First-principles data

When Al6Ga2Co (P-62m) is calculated with DFT (r2SCAN), the bandwidth of hyperbolic dispersion is 0.00 eV, the C* value in CIELAB colour space is 4, the CIE L* is 86, the a* (CIE 1976 L*a*b*) is 2, the CIELAB b* is -3 and the lowest plasma energy Ep over electric-field directions is 4.66 eV.

We ran DFT (r2SCAN) on BiIn2Sb (I-42d) and found that its bandwidth of hyperbolic dispersion is 0.00 eV, its C* value in CIELAB colour space is 3, its CIE L* is 68, its a* (CIE 1976 L*a*b*) is 3, its CIELAB b* is 2 and its solar absorptance of a flat surface is 57 %.